Simulation summary

Zr2N2S (P63/mmc), neutral S vacancy, 30-atom cell, from the pure elements by MACE-MPA-0 (machine-learned potential) => formation enthalpy 3.37 eV
CsAsF6 (R-3) by DFT-LDA => mean atomic volume 15.1 Å3/atom